Compound & Symmetry & Theory & Li K-edge XLD [Mb] & Energy of the first Li K-edge peak below the conduction band minimum (BSE) [eV] \\
\hline
LiCaAlF6 & P-31c & BSE on r2SCAN & 4.2 & 0.9 \\
Li(NH3)Cl & Cmc21 & BSE on r2SCAN & 7.05 & 0.8 \\